Simulation summary

[r²SCAN+rVV10] silver tetraiodozincate (Ag2ZnI4) (#31): linear pressure coefficient of Eg = -22.5 meV/GPa, calculated hydrostatic deformation potential of the gap (dE_g/dlnV) = 0.41 eV, calculated derivative of the smallest direct gap with respect to ln V = 0.41 eV, B = 18.2 GPa